* Mo adatom at a close-packed Cu(100) step: RPBE (remark: the same calculation in r2SCAN+rVV10 missed its lab check on metal adatoms; the adatom is metastable, as it's lower once it enters or rearranges the surface) adsorption energy at the step's foot, from the free atom (negative if bound) -2.718 eV
* single Rh adatom at an A-type step on Rh(111) with 50% Ag in the edge row, at every other site: r2SCAN+rVV10 (remark: this method missed its lab check on metal adatoms; the adatom is metastable, as it's lower once it enters or rearranges the surface; the slab's magnetism may be an artefact; the added element's arrangement is assumed) adsorption energy at the step's foot, from the free atom (negative if bound) -5.199 eV